Calculated properties

compound & case & method & remark & result \\
\hline
α-cristobalite SiO2(101) with 4.9 single silanols per nm² & surface O atom (bonded to H and Si, and to Hf of the adsorbate; level with the adsorbate-free surface's top heavy atom) beside the adsorbed product of the step Hf-O-H* + Ti(OMe)4 → Hf-O-Ti(OMe)3* + MeOH (earlier: HfCl4 binds at O-H and loses Cl as HCl, then H2O replaces the grafted group's Cl with OH, releasing HCl (three times)), coverage 0.61 per nm² & HSE06 ΔSCF on r2SCAN+rVV10 geometries & its lab check passed, but had no case like this; the product may have lower forms & binding energy Eb of the oxygen 1s level with respect to the vacuum level of the surface without adsorbates (calibrated to one measured line) 539.40 eV; O 1s binding energy shift relative to the substrate peak 1.45 eV \\
metal-insulator-metal stack (amorphous SiO₂, Mo(110) electrodes, O excess of 1.8 atoms/nm²) & O atom (bonded to 3 Mo at 2.00 to 2.10 Å; 1.2 Å outside the electrode's outer plane) in a stack & PBEsol ΔSCF on r2SCAN geometries & atoms' shifts narrowly missed their lab check; one small model of the interface; the stack has a lower, rebuilt form; the oxide's binding energies are probably too high & EB(O 1s) relative to EF, calibrated to one measured peak 530.47 eV \\
hydroxylated (-111) face of monoclinic-phase ZrO₂ bearing 4.5 bridging OH groups per square nanometer & surface O atom (bonded to 2 H and Zr; donating an H bond to O; 0.9 Å above the adsorbate-free surface's top heavy atom) beside reacted BuPO3H2 (split into C4H10O3P (on Zr) and H (on O)), adsorption density 0.75 nm⁻² & PBEsol ΔSCF on r2SCAN+rVV10 geometries & its lab check passed, but had no case like this; other products may be lower & binding energy Eb of the oxygen 1s level with respect to the vacuum level of the surface without adsorbates (calibrated to one measured line) 537.87 eV; O 1s binding energy shift relative to the substrate peak 3.04 eV \\
bare (001) surface of C54-TiSi₂ & O atom (bonded to C, and to Ti of the surface) of intact adsorbed CoCp(CO)2, adsorption density 0.64 nm⁻² & RPBE ΔSCF on r2SCAN+rVV10 geometries & its lab check passed, but had no case like this; the thin slab distorts; the surface is metastable, as it has a lower form; at best metastable, as a reacted form is lower; a bond of the surface opens & EB(O 1s) (EF = 0, calibrated to one experimental line) 531.53 eV \\
bare, unpassivated amorphous InGaZnO₄ & surface O atom (bonded to 2 Ga, and to Si of the adsorbate; 0.2 Å below the adsorbate-free surface's top heavy atom) beside intact adsorbed Si(OEt)4, adsorption density 0.86 nm⁻² & PBEsol ΔSCF on r2SCAN+rVV10 geometries & its lab check passed, but had no case like this; one small patch, and a learned potential made the glass; at best metastable, as a reacted form is lower & binding energy Eb of the oxygen 1s level with respect to the vacuum level of the surface without adsorbates (calibrated to one measured line) 537.05 eV; O 1s binding energy shift relative to the substrate peak 0.96 eV \\
hydroxylated monoclinic HfO2(-111), with 2.3 terminal OH and 2.3 bridging OH per nm² & surface O atom (bonded to Hf, and to C of the adsorbate; level with the adsorbate-free surface's top heavy atom) beside intact adsorbed acetylacetone (enol), coverage 0.76 per nm² & r2SCAN ΔSCF on r2SCAN+rVV10 geometries & its lab check passed, but had no case like this; at best metastable, as a reacted form is lower; a bond of the surface opens & binding energy Eb of the oxygen 1s level with respect to the vacuum level of the surface without adsorbates (calibrated to one measured line) 535.81 eV; O 1s binding energy shift relative to the substrate peak 0.60 eV; O 1s BE shift from the substrate line (initial-state part only) 0.05 eV; final-state term of ΔEB(O 1s) relative to the substrate peak 0.55 eV \\
OH- and H-passivated Si(100)-2×1 (one of each per dimer, OH lining one side of the row and H the other) & O atom (in C2HF3O2; bonded to C, and to Si of the surface) of reacted CF3COOH (inserted into a surface Si-Si bond), adsorption density 0.85 nm⁻² & HSE06 ΔSCF on r2SCAN+rVV10 geometries & other products may be lower & binding energy Eb of the oxygen 1s level with respect to the vacuum level of the surface without adsorbates (calibrated to one measured line) 536.56 eV \\
metal-insulator-metal stack (amorphous HfO₂, Ti₃AlC(001) electrodes) & O atom (bonded to 1 Al at 1.96 Å, 2 Hf at 2.12 to 2.16 Å and 1 Ti at 2.54 Å; 1.8 Å into the amorphous HfO2 from the electrode's outer plane) in a stack & LAK ΔSCF on r2SCAN geometries & atoms' shifts narrowly missed their lab check; one small model of the interface; the stack's own moments are left out; the oxide's binding energies are probably too high & EB(O 1s) relative to EF, calibrated to one measured peak 531.09 eV \\
TaC(001)/monoclinic HfO₂(001)/TaC(001) & O atom (bonded to 3 Hf at 2.02 to 2.38 Å and 1 Ta at 2.20 Å; 2.1 Å into the monoclinic HfO2(001) from the electrode's outer plane) in a stack & PBEsol ΔSCF on r2SCAN geometries & atoms' shifts narrowly missed their lab check; one small model of the interface; the oxide's binding energies are probably too high & EB(O 1s) relative to EF, calibrated to one measured peak 531.46 eV \\
O-terminated TiN(111) (1 ML of O on the sites of the next N layer, with H on one third of the O atoms) & O atom (bonded to N, and to Ti of the surface) of intact adsorbed NO, adsorption density 1.08 nm⁻² & RPBE ΔSCF on r2SCAN+rVV10 geometries & its lab check passed, but had no case like this; an idealized termination; a bond of the surface opens & EB(O 1s) (EF = 0, calibrated to one experimental line) 530.87 eV \\
hydroxylated anatase TiO2(001), with 4.7 terminal OH per nm² & surface O atom (bonded to Ti, and to Hf of the adsorbate; accepting an H bond from O; 0.2 Å above the adsorbate-free surface's top heavy atom) beside reacted HfCp(NMe2)3 (turned into C11H24HfN3 (with H from the slab, on O)), coverage 0.78 per nm² & HSE06 ΔSCF on r2SCAN+rVV10 geometries & its lab check passed, but had no case like this; the real surface's full reconstruction is left out; other products may be lower & binding energy Eb of the oxygen 1s level with respect to the vacuum level of the surface without adsorbates (calibrated to one measured line) 535.22 eV; O 1s binding energy shift relative to the substrate peak -0.54 eV \\
clean Ru(0001) surface & O atom (bonded to 3 Ru of the surface) of the adsorbed product of the step RuO4 → RuO3* + O*, adsorption density 0.99 nm⁻² & r2SCAN ΔSCF on r2SCAN+rVV10 geometries & its lab check passed, but had no case like this; the product may have lower forms & EB(O 1s) (EF = 0, calibrated to one experimental line) 530.27 eV \\
Si₃N₄(0001) (β phase, NH₂: 6.0 nm⁻², NH: 6.0 nm⁻²) & O atom (in C8H8O2Ru; bonded to C; one of 2 alike) of the adsorbed product of the step Ru(chd)(CO)3 → Ru(chd)(CO)2* + CO (chd = 1,3-cyclohexadiene), adsorption density 0.67 nm⁻² & HSE06 ΔSCF on r2SCAN+rVV10 geometries & its lab check passed, but had no case like this; the product may have lower forms & binding energy Eb of the oxygen 1s level with respect to the vacuum level of the surface without adsorbates (calibrated to one measured line) 536.82 eV \\
hydroxylated α-Al2O3(0001), with 15.3 bridging OH per nm² & O atom (in AlHO; bonded to H and Al) of the adsorbed product of the step (O)2AlMe* + H2O → (O)2Al(OH)* + CH4 (earlier: AlMe3 monomer binds at O-H and loses Me as CH4, then the grafted group loses Me as CH4 to another O-H), coverage 0.73 per nm² & r2SCAN ΔSCF on r2SCAN+rVV10 geometries & its lab check passed, but had no case like this; the product may have lower forms & binding energy Eb of the oxygen 1s level with respect to the vacuum level of the surface without adsorbates (calibrated to one measured line) 536.18 eV; O 1s binding energy shift relative to the substrate peak 1.94 eV; O 1s BE shift from the substrate line (initial-state part only) 0.58 eV; final-state term of ΔEB(O 1s) relative to the substrate peak 1.36 eV \\
amorphous Ta2O5 between TiN(001) electrodes with 5.2 more O per nm² & O atom (bonded to 1 Ti at 1.83 Å and 1 Ta at 1.86 Å with an angle of 121°; 1.8 Å into the amorphous Ta2O5 from the electrode's outer plane) in a stack & PBEsol ΔSCF on r2SCAN geometries & atoms' shifts narrowly missed their lab check; one small model of the interface; the oxide's binding energies are probably too high & EB(O 1s) relative to EF, calibrated to one measured peak 529.87 eV \\
0.5 ML O(3-fold hollow)/Mo(110)-(2×1) & surface O atom (bonded to 3 Mo, and to S of the adsorbate; 0.2 Å above the adsorbate-free surface's top heavy atom) beside reacted SF6 (split into F3S (on O) and 3 × F (on Mo)), adsorption density 0.89 nm⁻² & PBEsol ΔSCF on r2SCAN+rVV10 geometries & its lab check passed, but had no case like this; other products may be lower & EB(O 1s) (EF = 0, calibrated to one experimental line) 531.44 eV \\